crystal, space group, theory, result
Zr₃NiIr₂ZnGa₂, Amm2, DFT-r2SCAN, unscreened plasma energy of the conduction electrons 3.32 eV; lowest principal unscreened plasma frequency 2.02 eV; lowest plasmon excitation energy 16.18 eV; solar absorptance at zero transmittance 43 %; visible light transmission (VLT) through a 10 nm film 19 %; bandwidth of hyperbolic dispersion 0.00 eV
IrPt₄, R-3m, DFT-r2SCAN, absorption cross section per unit volume of a small sphere in water from 400 to 700 nm 9.6 μm²/μm³; absorption cross section per unit volume of a small sphere in water from 700 to 1350 nm 1.6 μm²/μm³